| crystal | system | method | remark | transition level above valence band of amorphous InGaZn4O7 (0/-2) [eV] |
|---|---|---|---|---|
| O interstitial near the amorphous Al<sub>2</sub>O<sub>3</sub>/amorphous InGaZn<sub>4</sub>O<sub>7</sub> interface | z = 5.4 Å into a-Al<sub>2</sub>O<sub>3</sub> (z = 0 at interface 2), nearest bonded atoms 1 O at q = +2 and 4 Al at q = -2 | HISS | one site in one model; the glass itself may hold the carrier; the defect moves or rebonds away from this site; not converged with the cell's size; its depth differs with its charge; the same calculation in HSE06 missed its lab check | 2.48 |